Computed values

- hydrogen interstitial close to the amorphous HfO2/amorphous SiO2 interface, 4.0 Å from interface 1 in a-HfO2, bonded to 1 O for q = +2 and to 3 Hf for q = -1: HISS (remark: one site in one model; a metastable level in HSE06; the H stays a proton, with its electrons on the stack's own atoms; its depth differs with its charge; the same calculation in HSE06 missed its lab check) defect level (0/-1) above EV of a-HfO2 2.97 eV
- Al on Hf's site near the interface of amorphous HfO2 on amorphous Al2O3, 1.1 Å into the amorphous HfO2 from interface 2, at a site bonded to 6 O: r²SCAN (remark: one site in one model; a metastable level in HSE06; the glass itself may hold the carrier; includes a wider rearrangement of the stack; involves a charge at which the stack's own anions bond to each other; not converged with the cell's size; the same calculation in HSE06 missed its lab check) defect level (+1/0) above EV of a-HfO2 0.16 eV